We ran hybrid DFT (HSE06) on diffusion of the O vacancy along the (120) twin boundary in monoclinic HfO2 (charge +2) (remark: the same calculation in r2SCAN missed its lab check; no finite-size charge correction) and found that its migration energy along [001] is 0.85 eV, its activation energy for in-plane migration normal to [001] is 1.16 eV and its lowest-direction migration energy relative to bulk is 0.01 eV. We ran r²SCAN+rVV10 on fluorinated anatase TiO2(101), with 5.2 terminal F and 5.2 bridging F per nm², after adsorbing 0.9 HF per nm² (1.16 nm² cell) and found that its Bader charge state (average net charge) of newly added F attached to 1 H is -0.74 e and its average F–H bond length of added F bonded to 1 H is 0.928 Å. We ran r²SCAN ΔSCF on HSE06 geometries on an In atom (bonded to 4 O at 2.05 to 2.14 Å and 1 Cl at 2.55 Å; bonded to the added Cl; 1.4 Å into the amorphous InGaZnO4 from the interface) at an O vacancy with added Cl (charge +1; 0.4 Å into the amorphous SiO2 from the interface) in a stack of amorphous SiO2 on amorphous InGaZnO4 (model 2) (remark: atoms' shifts narrowly missed their lab check; one small model of the interface; includes a wider rearrangement of the stack) and found that its EB − ⟨EB⟩ for In 3d (average taken inside the amorphous InGaZnO4 without the defect) is 0.79 eV. We ran hybrid DFT (HSE06) on Hf on Al's site near the interface of amorphous HfO2 on amorphous Al2O3 (1.1 Å into the amorphous Al2O3 from interface 1, at a site bonded to 5 O) (remark: one site in one model) and found that its total spin magnetisation in charge state -1 is 0.00 μB, its d(Hf–O), shortest bond of the Hf atom, q = -1 is 2.007 Å and its intrinsic atomic orbital charge, Hf atom, q = -1 is 1.36 e.